interstitial H near the interface of Si3N4 on GaN(1-100), 3.4 Å into the amorphous Si3N4 from interface 2, bonded to 1 N at charge +1, bonded to 1 Si at charge -1 by HISS (remark: one site in one model; one charge is only metastable; the H stays a proton, with its electrons on the stack's own atoms; not converged with the cell's size; the same calculation in HSE06 missed its lab check) => Fermi level position above the GaN VBM where the stable charge state changes between +1 and 0 4.94 eV
interstitial O near the interface of Al2SiO5 on GaN(0001), 0.4 Å into the amorphous Al2SiO5 from interface 2, the N face, (000-1), of GaN against Al2SiO5, bonded to 1 H + 1 N at charge 0, bonded to 2 Al at charge -2 by HISS (remark: one site in one model; includes a wider rearrangement of the stack; the defect moves or rebonds away from this site; the same calculation in HSE06 missed its lab check) => Fermi level position above the GaN VBM where the stable charge state changes between 0 and -2 0.91 eV
interstitial H near the interface of pseudomorphic Al0.5Ga0.5N on GaN(0001), 6.3 Å into the Al0.5Ga0.5N from interface 1, the Ga face, (0001), of GaN against Al0.5Ga0.5N, bonded to 1 Ga + 1 N at charge +1, bonded to 1 Al + 2 Ga at charge -1 by HISS (remark: one site in one model; a metastable level in HSE06; the H stays a proton, with its electrons on the stack's own atoms; its depth differs with its charge; the same calculation in HSE06 missed its lab check) => Fermi level position above the GaN VBM where the stable charge state changes between 0 and -1 2.49 eV
O vacancy with added H near the Al2O3/GaN(0001) interface, interface 2 between GaN (N face, (000-1)) and amorphous Al2O3, 1.1 Å into the Al2O3 by HISS (remark: one site in one model; the passivant doesn't stay bonded at the defect; includes a wider rearrangement of the stack; its depth differs with its charge; the same calculation in HSE06 missed its lab check) => Fermi level position above the GaN VBM where the stable charge state changes between +1 and -1 3.93 eV
an N vacancy near the interface of SiO2 on the polar faces of GaN, 1.3 Å into the GaN from interface 1, the Ga face, (0001), of GaN against SiO2 by r²SCAN (remark: one site in one model; the defect moves or rebonds away from this site; includes a wider rearrangement of the stack; an unsure charge correction; the same calculation in HSE06 missed its lab check) => Fermi level position above the GaN VBM where the stable charge state changes between +3 and +1 1.54 eV
near-interface N vacancy in HfO2/GaN(0001), interface 2: N-polar GaN(000-1) against HfO2, site 0.9 Å into GaN with 3 Ga and 1 Hf neighbours by HISS (remark: one site in one model; a metastable level in HSE06; the defect moves or rebonds away from this site; includes a wider rearrangement of the stack; the same calculation in HSE06 missed its lab check) => Fermi level position above the GaN VBM where the stable charge state changes between +3 and +2 3.48 eV, Fermi level position above the GaN VBM where the stable charge state changes between +2 and +1 3.44 eV
O on N's site with added H near the interface of pseudomorphic Al0.25Ga0.75N on GaN(0001), 3.4 Å into the Al0.25Ga0.75N from interface 1, the Ga face, (0001), of GaN against Al0.25Ga0.75N by HSE06 (remark: one site in one model; one charge is only metastable; its depth differs with its charge; this method missed its lab check) => Fermi level position above the GaN VBM where the stable charge state changes between +2 and +1 3.35 eV